Calculated properties

crystal & space group & case & theory & result \\
\hline
GaAl₂As₃ & Immm & - & HSE06 & density of states within about 0.2 eV of the Fermi level 0.405 states/eV per atom \\
VTa₂ & P3̄m1 & - & LAK & density of states within about 0.2 eV of the Fermi level 1.532 states/eV per atom; mean Fermi velocity 2.996 10⁵ m/s \\
Ti₂Rh & I4/mmm & - & r2SCAN & density of states within about 0.2 eV of the Fermi level 0.423 states/eV per atom; mean Fermi velocity 4.415 10⁵ m/s; shear modulus (Hill average) 90.88 GPa; Young's modulus (Hill average) 232.1 GPa; elastic constant C11 309.1 GPa; elastic constant C12 107.7 GPa \\
TaNi₂Ga & P4/mmm & with the lattice vectors of VNi₂Ga & HISS & density of states within about 0.2 eV of the Fermi level 0.490 states/eV per atom; mean Fermi velocity 6.121 10⁵ m/s \\